Formula; Space group; observed; Theory; Remark; ΔH_f [eV per atom]
Zr3SnO; Pm-3m; -; GGA-PBEsol; -; -1.3
HfNb2VC4; P4/mmm; -; GGA-PBEsol; -; -0.6
Be2CdS2Se; Cmc2_1; -; MS-PBEl; -; -0.9
KScTi2O6; Imm2; -; GGA-PBEsol; -; -3.0
LiScS2; I4_1/amd; -; r²SCAN; -; -2.0
RbCN; Pmmn; RbCN (Fm-3m): formation enthalpy -117 kJ/mol (298.15 K); MACE-MPA-0 (machine-learned potential); -; -0.3
Al6N5P; P31m; -; PET-MAD-S 1.6+D3(BJ) (machine-learned potential); -; -1.4
NbRuPtPd; Pmmm; -; PET-MAD-S 1.6 (machine-learned potential); -; -0.4
WNbGe2; P-6m2; -; PET-OMAD-S (machine-learned potential); -; -0.1
V3Co6ZnGa2; Immm; -; r²SCAN; -; -0.3
MnInGaTe4; I-4; -; GGA-PBEsol; not the ground state; -0.2
KS8; I-4m2; -; GGA-PBEsol; -; -0.1